EuMnSbF in Pmmn (external pressure of 1.5 GPa) was studied in r2SCAN, where its lowest optical phonon at the zone centre (negative if imaginary) equals 73.37 cm⁻¹.

ZrAgGa<sub>2</sub> in P4/mmm (ε<sub>biax</sub> = +3% in the (001) plane, all other strains zero) was studied in PET-OMAD-S (machine-learned potential), where its lowest optical phonon at the zone centre (negative if imaginary) equals 81.59 cm⁻¹.

Sr<sub>2</sub>Ag<sub>2</sub>SeTeF<sub>2</sub> in P4mm was studied in PBE0, where its lowest optical phonon at the zone centre (negative if imaginary) equals 50.57 cm⁻¹.

LaYO<sub>3</sub> in P-6m2 was studied in PET-MAD-S 1.6 (machine-learned potential), where its lowest optical phonon at the zone centre (negative if imaginary) equals 95.23 cm⁻¹, its mean lattice thermal conductivity at 300 K equals 12.29 W/(m K), its lattice thermal conductivity across the c axis at 300 K equals 9.873 W/(m K), its lattice thermal conductivity along the c axis at 300 K equals 17.13 W/(m K) and its mean lattice thermal conductivity at 300 K with a single isotope of each element equals 12.30 W/(m K).

Within GAM, ordered In<sub>0.25</sub>Ga<sub>0.75</sub>P<sub>0.25</sub>Sb<sub>0.75</sub> in P3m1 is found to have a lowest optical phonon at the zone centre (negative if imaginary) of 33.52 cm⁻¹.

Ni<sub>2</sub>CuMg<sub>3</sub> in P-3m1 was studied in r2SCAN, where its lowest optical phonon at the zone centre (negative if imaginary) equals 113.3 cm⁻¹.

Within PET-OMat-S (machine-learned potential), ordered Mg<sub>0.4</sub>Zn<sub>0.6</sub>S<sub>0.2</sub>Se<sub>0.8</sub> in R3m ((10-10) plane strained biaxially by -0.8%) is found to have a lowest optical phonon at the zone centre (negative if imaginary) of 35.01 cm⁻¹.

ordered Mg<sub>0.25</sub>Hg<sub>0.25</sub>Zn<sub>0.5</sub>Se in P-4m2 was studied in PBEsol, where its lowest optical phonon at the zone centre (negative if imaginary) equals 29.09 cm⁻¹.

InAlTe<sub>3</sub> in P2<sub>1</sub>/m (sheared by +3.6% between the [010] and [001] axes) was studied in MACE-MPA-0+D3(BJ) (machine-learned potential), where its lowest optical phonon at the zone centre (negative if imaginary) equals 27.35 cm⁻¹.

Within HSE06+D3, InS in R-3m (sheared by +3% between the [11-20] and [0001] axes) is found to have a lowest optical phonon at the zone centre (negative if imaginary) of 46.62 cm⁻¹.

InScO3 in R3c was studied in PBEsol, where its lowest optical phonon at the zone centre (negative if imaginary) equals 139.2 cm⁻¹, its mean electronic relative permittivity equals 4.830, its mean lattice thermal conductivity at 300 K equals 11.54 W/(m K), its lattice thermal conductivity across the c axis at 300 K equals 11.39 W/(m K), its lattice thermal conductivity along the c axis at 300 K equals 11.83 W/(m K) and its mean lattice thermal conductivity at 300 K with a single isotope of each element equals 11.55 W/(m K).

Within SevenNet-l3i5 (machine-learned potential), SiPtO<sub>4</sub> in I4<sub>1</sub>md is found to have a lowest optical phonon at the zone centre (negative if imaginary) of 89.00 cm⁻¹.

Pd<sub>3</sub>Au in I4/mmm ((100) plane strained biaxially by -0.75%) was studied in EAM (force field), where its lowest optical phonon at the zone centre (negative if imaginary) equals 112.8 cm⁻¹.

Within rVV10, CaGe2Br6 in R-3m is found to have a lowest optical phonon at the zone centre (negative if imaginary) of 17.57 cm⁻¹.

ordered Al<sub>0.5</sub>Ga<sub>1.5</sub>Se<sub>3</sub> in P1 was studied in PET-OMAD-S (machine-learned potential), where its lowest optical phonon at the zone centre (negative if imaginary) equals 52.87 cm⁻¹.

BN in Fmm2 (sheared by +2.25% between the [001] and [100] axes) was studied in LDA, where its lowest optical phonon at the zone centre (negative if imaginary) equals 760.8 cm⁻¹.

Within PBEsol, AgGaSe<sub>2</sub>O<sub>8</sub> in C2/m ((001) plane strained biaxially by -1%) is found to have a lowest optical phonon at the zone centre (negative if imaginary) of 38.43 cm⁻¹.

Within HSE06, HfFeGa<sub>5</sub> in P4/mmm (-1.2% uniaxial deformation along [100]) is found to have a lowest optical phonon at the zone centre (negative if imaginary) of 100.8 cm⁻¹.

Within r2SCAN, ordered TiPtAgIn<sub>0.5</sub>Al<sub>0.5</sub> in P-4m2 is found to have a lowest optical phonon at the zone centre (negative if imaginary) of 57.92 cm⁻¹.

Within SevenNet-l3i5+D3(BJ) (machine-learned potential), Sr4CaS5 in I4/mmm is found to have a lowest optical phonon at the zone centre (negative if imaginary) of 49.67 cm⁻¹.

Within HISS, CoZnSb in F-43m is found to have a lowest optical phonon at the zone centre (negative if imaginary) of 162.9 cm⁻¹.

Na<sub>2</sub>ScSbSe<sub>4</sub> in P2/m was studied in r2SCAN, where its lowest optical phonon at the zone centre (negative if imaginary) equals 61.97 cm⁻¹, its mean electronic relative permittivity equals 8.305 and its long-wavelength refractive index (mean over directions) equals 2.882.

kesterite Ag2ZnGeS4 in I-4 was studied in r2SCAN, where its lowest optical phonon at the zone centre (negative if imaginary) equals 30.70 cm⁻¹, its mean lattice thermal conductivity at 300 K equals 0.884 W/(m K), its lattice thermal conductivity across the c axis at 300 K equals 0.912 W/(m K), its lattice thermal conductivity along the c axis at 300 K equals 0.830 W/(m K) and its mean lattice thermal conductivity at 300 K with a single isotope of each element equals 0.887 W/(m K).

NbOsAs in F-43m was studied in PBEsol, where its lowest optical phonon at the zone centre (negative if imaginary) equals 199.7 cm⁻¹.